DFT results

At the DFT (PBEsol) level, post-perovskite Fe2O3 [#63] (under biaxial strain of -0.8% in the (001) plane) shows a magnetic moment of 1.19 μB/atom. Experiment gives unstrained Fe2O3 (γ, defect spinel, Fd-3m) a saturation moment per atom of 0.472 μB (4.2 K).
According to GAM, tetragonal FeN [#139] has a magnetic moment of 0.00 μB/atom.
According to OFR2, orthorhombic CoPt2Cu3 [#47] has a magnetic moment of 0.40 μB/atom.
At the HSE06 hybrid DFT level, Co3Ni4Pd [P2/m] shows a magnetic moment of 1.16 μB/atom.